DFT results

MoWS4 (P-6m2) by MS2 (remark: doubtful: it includes the strain energy of another functional's geometry) → formation energy per atom -0.85 eV atom⁻¹
Ti3NbO8 (Pmm2), +1.2% biaxial strain in the (010) plane by r2SCAN meta-GGA → V/N 17.7 Å^3/atom
GaSb by DFT-LDA → Vickers hardness H_V from an empirical formula 5.215 GPa, polycrystalline longitudinal elastic wave velocity v_l 4.218 km s⁻¹, v_t (polycrystal) 2.457 km s⁻¹, Debye temperature from elastic constants 267.9 K [lab value: hardness = 450 kgf/mm², or 4.41 GPa (zincblende), longitudinal speed of sound = 4.3 km/s, transverse speed of sound = 2.52 km/s, Debye temperature = 274 K (zincblende, 200 K, calorimetric)]
ordered In0.2Ga0.8 (P4/nbm) by DFT (PBEsol) → V/N 20.1 Å^3/atom